Calculated properties

Formula & Symmetry & System & Method & Remark & Surface energy γ [J m-2] \\
\hline
(110)-oriented Na$_2$BaSi$_4$ surface & Ima2, #46 & - & DFT-r2SCAN & perhaps lowered by a distortion & 0.47 \\
Nb12InSn3 & Pmmm & (101) surface & DFT-PBEsol & - & 2.08 \\
dhcp La & P63/mmc & (10-11) surface & DFT-r2SCAN & - & 0.79 \\
(11$\bar{2}$0)-oriented ZnInAsSe surface & R3m, #160 & - & r²SCAN+rVV10 & - & 0.57 \\